{"formula": "Ca2 Nb1 O6 Sc1", "sg": "R3, No. 146", "xc": "r2SCAN", "mass per unit volume [g cm⁻³]": 4.18, "formation energy with respect to competing phases [meV per atom]": 19, "cohesive energy per atom [eV atom⁻¹]": 6.56}
{"formula": "Cd MOF-74 with Cd on 3 of six sites and H on its rings", "xc": "The DFT code (rVV10)", "Eb(PH3) [kJ mol⁻¹]": 69.3, "volumetric mass density [g cm⁻³]": 1.38, "maximum free sphere diameter Df [Å]": 11}
{"formula": "Cu3 Fe1 Se4", "sg": "P-43m, No. 215", "xc": "r2SCAN", "total magnetic moment per atom [μ_B/atom]": 0.38}
{"formula": "GaAs doped to 10^20.58 cm⁻³ with magnesium and grown at 900 °C with the anion chemical potential a fraction 0.6 of the way from the anion-poor to the anion-rich limit", "xc": "r2SCAN", "remark": "in holes, at the solubility limit", "log10 of the doping limit in cm⁻³": 19.71}
{"formula": "Cu3 In3 N1 Tm3", "sg": "P-6, No. 174", "xc": "r2SCAN", "mass per unit volume [g cm⁻³]": 9.31, "total DOS at the Fermi energy [per eV per atom]": 0.435}
{"formula": "Au1 Ba1 H1", "sg": "P6_3/mmc, No. 194", "xc": "r2SCAN+rVV10", "mass per unit volume [g cm⁻³]": 8.38, "formation energy with respect to competing phases [meV per atom]": 150, "cohesive energy per atom [eV atom⁻¹]": 3.36, "total DOS at the Fermi energy [per eV per atom]": 0.26}
{"formula": "Ac1 Rh2 Si2", "sg": "I4/mmm, No. 139", "xc": "r2SCAN", "total magnetic moment per atom [μ_B/atom]": 0.00}
{"formula": "In1 Mg2 Nb1 O6", "sg": "R3, No. 146", "xc": "r2SCAN+rVV10", "calculated minimum vertical gap between the valence and conduction bands [eV]": 3.72}
{"formula": "HO-Si-NH-Si-NH2 dimer configuration (strain ε = −1%)", "xc": "PBE", "destabilisation due to strain and steric congestion [eV per dimer]": 0.02}
{"formula": "SiO2: α-quartz with 2 H added, in charge state +2, structure be6b8f", "xc": "PBEsol", "energy relative to the initial configuration [eV]": -0.29}
{"formula": "LiBiMgCl6", "sg": "P312", "case": "(0001) surface, against: GaAs", "xc": "band alignment (HSE06, as a correction to r2SCAN+rVV10)", "ΔEc relative to GaAs (HSE06) [eV]": 0.17, "HSE06 hole injection barrier from GaAs [eV]": 2.97, "lower of the HSE06 electron and hole injection barriers from GaAs [eV]": 0.17}
{"formula": "B2O3-II", "xc": "r2SCAN", "calculated minimum vertical gap between the valence and conduction bands [eV]": 9.66}